InAlO3 (space group R32) by PBE → elastic stiffness constant C33 285.2 GPa, elastic stiffness constant C44 75.58 GPa, isotropic Poisson ratio (VRH) 0.304, polycrystalline P-wave velocity 7.201 km/s, transverse wave speed cT in a polycrystalline solid 3.823 km/s, elastic Debye temperature θD 573.5 K